(101)-oriented alpha-cristobalite SiO₂ with 4.9 Q3 Si-OH surface sites per nm², band of the Hf-O stretch of OH bonded to Hf (mixed with the bend of OH bonded to Hf; the 3rd highest in wavenumber of 3 such; 2 modes per cell) at the reacting site before the step Hf-O-H* + ZnEt2 → Hf-O-ZnEt* + C2H6 (earlier: HfCl4 binds at O-H and loses Cl as HCl, then H2O replaces the grafted group's Cl with OH, releasing HCl (three times)), in-plane cell area of 1.6 nm² by GGA-PBEsol => average length of the stretching bonds 2.028 angstrom